We ran PBE0-D3(BJ)//ωB97X-D3(BJ) on the gas-phase electron-impact dissociative ionization e + SiFClI → SiFCl⁺ + I + 2e (remark: not checked against measurements) and found that its E_th (thermochemical, 0 K) is 11.48 eV.

When the gas-phase dissociative electron attachment e⁻ + GeMe(OH)2 → Ge(OH)2⁻ + CH3 is calculated with r2SCAN-D4//ωB97X-D3(BJ) (remark: not checked against measurements), the E_th (thermochemical, 0 K) is 0.80 eV.

When the gas-phase DEA pathway of Co(SiH3)(CO)3 with Co(CO)3⁻ as the ionic fragment and SiH3 as the neutral fragment is calculated with ωB97M-V//ωB97X-D3(BJ) (remark: not checked against measurements; the double hybrid and the other functionals disagree), the E_th (thermochemical, 0 K) is 0.71 eV.

When the gas-phase dissociative ionization e⁻ + NiCl2 → NiCl⁺ + Cl + 2 e⁻ is calculated with ωB97M-V//ωB97X-D3(BJ) (remark: not checked against measurements), the E_th (thermochemical, 0 K) is 12.96 eV.